First-principles data

We ran DFT (r2SCAN) on Si on Y's site next to interstitial H in cubic Y2O3 (Ia-3) (charge +2, on the Y site with 6 O at 2.25 to 2.33 Å) (remark: such values missed their lab check) and found that its initial-state O 1s core-level binding energy shift relative to the pristine crystal for an atom 3.8 Å from the defect center is 0.49 eV, its initial-state O 1s core-level binding energy shift relative to the pristine crystal for an atom 3.9 Å from the defect center is 0.52 eV and its initial-state O 1s core-level binding energy shift relative to the pristine crystal for an atom 4.0 Å from the defect center is -0.12 eV.
When Te on O's site in monoclinic ZrO2 (P21/c) (charge +2, on the O site with 3 Zr at 2.05 to 2.16 Å) is calculated with DFT (r2SCAN) (remark: such values missed their lab check), the initial-state O 1s core-level binding energy shift relative to the pristine crystal for an atom 2.4 Å from the defect center is 1.16 eV, the initial-state O 1s core-level binding energy shift relative to the pristine crystal for an atom 2.5 Å from the defect center is 1.02 eV, the initial-state O 1s core-level binding energy shift relative to the pristine crystal for an atom 2.7 Å from the defect center is 0.64 eV, the ΔE_B(O 1s) relative to the perfect crystal (initial state, mean of 2 atoms 2.8 Å from the defect centre) is 0.53 eV, the initial-state O 1s core-level binding-energy shift relative to the perfect crystal (single atom 2.9 Å from the defect center, lower value of the 2 inequivalent sites at that distance) is 0.09 eV and the initial-state chemical shift of the oxygen 1s binding energy, referenced to the perfect lattice, for the atom with the higher value of 2 distinct kinds lying 2.9 Å from the centre of the defect is 0.40 eV.
When B on Mg's site next to Na on Mg's site in MgO (Fm-3m) (charge 0) is calculated with DFT (r2SCAN) (remark: such values missed their lab check), the ΔE_B(O 1s) relative to the perfect crystal (initial state, mean of 2 atoms 1.4 Å from the defect centre) is 1.42 eV, the initial-state O 1s core-level binding energy shift relative to the pristine crystal for an atom 2.2 Å from the defect center is -0.26 eV, the initial-state O 1s core-level binding energy shift relative to the pristine crystal for an atom 2.4 Å from the defect center is 1.73 eV, the initial-state O 1s core-level binding energy shift relative to the pristine crystal for an atom 2.7 Å from the defect center is -0.42 eV, the initial-state O 1s core-level binding-energy shift relative to the perfect crystal (single atom 3.1 Å from the defect center, lower value of the 2 inequivalent sites at that distance) is -0.79 eV and the initial-state O 1s core-level binding energy shift relative to the pristine crystal, averaged over 2 atoms at 3.1 Å from the defect center (higher value of 2 inequivalent site types at that distance) is -0.35 eV.
We ran DFT (r2SCAN) on N_O-Zr_Al in alpha-Al2O3 (R-3c) (net charge 0 e) (remark: such values missed their lab check) and found that its initial-state O 1s core-level binding energy shift relative to the pristine crystal for an atom 2.3 Å from the defect center is 0.04 eV, its initial-state O 1s core-level binding energy shift relative to the pristine crystal for an atom 2.4 Å from the defect center is 0.14 eV, its ΔE_B(O 1s) relative to the perfect crystal (initial state, mean of 2 atoms 2.5 Å from the defect centre) is 0.33 eV, its initial-state O 1s core-level binding energy shift relative to the pristine crystal for an atom 2.7 Å from the defect center is -0.17 eV, its initial-state O 1s core-level binding energy shift relative to the pristine crystal for an atom 2.9 Å from the defect center is 0.01 eV and its initial-state O 1s core-level binding energy shift relative to the pristine crystal for an atom 3.0 Å from the defect center is -0.08 eV.